Calculated properties

## elementary step cyclo[C(CHCH3)CHCH(O)CHCH]* → cyclo[C(CCH3)CHCH(O)CHCH]* + H* on the Ru(10-11) surface
harmonic transition-state theory on RPBE//rev-vdW-DF2 results
log10 k_fwd (s⁻¹) at 200 °C: 9.4
log10 k_fwd (s⁻¹) at 300 °C: 10.0
log10 k_fwd (s⁻¹) at 400 °C: 10.5
base-10 logarithm of the per-site reverse rate constant in s⁻¹ at 300 °C and unit coverages: 7.0

## reaction Rh(EtCp)(cod)* → Rh(cod)* + (EtCp)* on Rh(211), cod: 1,5-cyclooctadiene
harmonic transition-state theory on optB88-vdW//rev-vdW-DF2 results
remark: the same calculation in rev-vdW-DF2 missed its lab check on barriers; the barrier may be far too high, as the path may not begin at the reactant's lowest pose
log10 k_fwd (s⁻¹) at 200 °C: 8.6
log10 k_fwd (s⁻¹) at 300 °C: 9.4
log10 k_fwd (s⁻¹) at 400 °C: 10.0
base-10 logarithm of the per-site reverse rate constant in s⁻¹ at 300 °C and unit coverages: -6.4
log10 of the reactive sticking probability at 300 °C: 0.0

## surface reaction Mo(CH2CHCHCH2)(CH2CHCHCH)_ads → Mo(CH2CHCHCH2)_ads + CH2CHCHCH_ads over Mo(110)
harmonic transition-state theory on rev-vdW-DF2 results
remark: this method missed its lab check on barriers
log10 k_fwd (s⁻¹) at 200 °C: 3.7
log10 k_fwd (s⁻¹) at 300 °C: 5.2
log10 k_fwd (s⁻¹) at 400 °C: 6.3
base-10 logarithm of the per-site reverse rate constant in s⁻¹ at 300 °C and unit coverages: 3.9